1. CH adsorbed on the Ir(111) surface precovered with 23.3 × 10^14 B atoms/cm², simulation cell of 1.03 nm² in the surface plane: rev-vdW-DF2 (remark: the surface itself rearranges; the layer rearranges into a lower form than its reference; the search may have missed a lower arrangement of the layer) shortest interfacial C–B bond, adsorbate C to surface B 1.55 Å, C–H bond length in the adsorbate 1.09 Å